1. 4H-silicon carbide, B_C defect, 4H polytype, quasi-cubic (k) C site, charge -1, no free-carrier scattering, 1e20 defects/cm³, 300 K, relaxation-time approximation: r2SCAN + T-matrix and Boltzmann transport (remark: this method missed its lab check on dopants that give free carriers; the defect's scattering is probably a little low; the change in the bonds probably reaches beyond the atoms calculated) phonon frequency (below which 50% of the heat is carried) 4.7 THz, phonon mean free path (below which 50% of the heat is carried) 920 nm